r²SCAN+rVV10 gives polar orthorhombic (Pca21) Hf0.5Zr0.5O2 with Ca on 6.25% of the cation sites and compensating vacancies on 3.12% of the O sites ((111) film at +2% biaxial strain, one quasi-random Hf15Zr15Ca2O62 cell, uniform polarization reversal through the tetragonal structure) (remark: not checked against measurements; the tetragonal structure is distorted; the reversed state isn't stable) a barrier height to the tetragonal (t) phase of 7.4 meV per formula unit.

r²SCAN+rVV10 predicts that terbium-doped Hf₀.₅Zr₀.₅O₂ in the polar Pca2_1 phase, Tb on 18.8% of cation sites with compensating V_O on 4.69% of O sites (0 GPa, one Hf₁₃Zr₁₃Tb₆O₆₁ quasirandom supercell, spatially uniform +P to −P switching, tetragonal pathway) (remark: not checked against measurements; the polar phase is strongly distorted; a more distorted form of the stress-free polar phase is lower; the tetragonal structure is distorted; the reversed state isn't stable) has a barrier height to the tetragonal (t) phase of 5.3 meV per formula unit.